{"formula": "rhombohedral HgAlPSe", "sg": "R3m, #160", "xc": "PBEsol", "hole effective mass (harmonic mean over directions) [m₀]": 0.144, "VRH shear modulus G [GPa]": 27.43, "Hill Young's modulus E_H [GPa]": 72.49, "single-crystal elastic constant C11 [GPa]": 103.9, "single-crystal elastic constant C12 [GPa]": 43.24}
{"formula": "monoclinic Ba₂MgB₂S₆", "sg": "C2/m, #12", "xc": "PBEsol", "remark": "doubtful", "hole effective mass (harmonic mean over directions) [m₀]": 0.680}
{"formula": "rhombohedral Cd₅SeTe₄", "sg": "R3m, #160", "xc": "r²SCAN", "hole effective mass (harmonic mean over directions) [m₀]": 0.218}
{"formula": "rhombohedral ScSb₂InO₆", "sg": "R3, #146", "xc": "HLE17", "remark": "doubtful", "hole effective mass (harmonic mean over directions) [m₀]": 3.942}
{"formula": "trigonal Mg₂HgP₂", "sg": "P3m1, #156", "xc": "GLLB-SC", "hole effective mass (harmonic mean over directions) [m₀]": 0.593}
{"formula": "trigonal Na₆OTe₂", "sg": "P3̄m1, #164", "xc": "PBEsol+D4", "remark": "doubtful", "hole effective mass (harmonic mean over directions) [m₀]": 1.016}
{"formula": "tetragonal Li₂Mg₂SbBi", "sg": "P4mm, #99", "xc": "TASK", "hole effective mass (harmonic mean over directions) [m₀]": 0.353}
{"formula": "orthorhombic MgSbAs", "sg": "I2₁2₁2₁, #24", "xc": "optB86b-vdW", "hole effective mass (harmonic mean over directions) [m₀]": 0.279, "energy of mixing ΔE_mix (reference states: MgAs₂ and MgSb₂, both in space group I4122) [meV per atom]": -5.328}
{"formula": "hexagonal SrZnOTe", "sg": "P6₃mc, #186", "xc": "PBEsol", "hole effective mass (harmonic mean over directions) [m₀]": 0.307, "VRH shear modulus G [GPa]": 25.95, "Hill Young's modulus E_H [GPa]": 66.69, "single-crystal elastic constant C11 [GPa]": 101.2, "single-crystal elastic constant C12 [GPa]": 46.69}
{"formula": "NaLiSn2Br6", "sg": "R3", "xc": "LDA", "hole effective mass (harmonic mean over directions) [m₀]": 0.812}
{"formula": "rhombohedral CaAl₂S₄", "sg": "R3̄m, #166", "xc": "vdW-DF3-opt2", "hole effective mass (harmonic mean over directions) [m₀]": 0.792, "VRH shear modulus G [GPa]": 20.56, "Hill Young's modulus E_H [GPa]": 52.82, "single-crystal elastic constant C11 [GPa]": 92.33, "single-crystal elastic constant C12 [GPa]": 37.40}
{"formula": "tetragonal Rb₂NbSeBrCl₄", "sg": "I4mm, #107", "xc": "r²SCAN", "hole effective mass (harmonic mean over directions) [m₀]": 1.673, "largest normal-mode wavenumber at the simulation cell's Brillouin-zone center [cm⁻¹]": 343.9, "energy of mixing ΔE_mix (reference states: Rb₂NbSeCl₅ and Rb₂NbSeBr₅, both in space group I4mm) [meV per atom]": -4.648}
{"formula": "tetragonal PbCaF₄", "sg": "I4₁/amd, #141", "xc": "r2SCAN+rVV10+SOC", "hole effective mass (harmonic mean over directions) [m₀]": 2.907}
{"formula": "GaAl4As3Sb2", "sg": "R3m", "xc": "PBEsol", "hole effective mass (harmonic mean over directions) [m₀]": 0.160}
{"formula": "hexagonal CsZnSb", "sg": "P6̄m2, #187", "xc": "r²SCAN", "hole effective mass (harmonic mean over directions) [m₀]": 0.135}
{"formula": "trigonal MgHgZn₂Te₄", "sg": "P3m1, #156", "xc": "PBEsol+D3(BJ)", "hole effective mass (harmonic mean over directions) [m₀]": 0.141}